HfMoSb4 (Cm) by r2SCAN+SOC (remark: doubtful: it includes the strain energy of another functional's geometry) => formation energy -0.2 eV per atom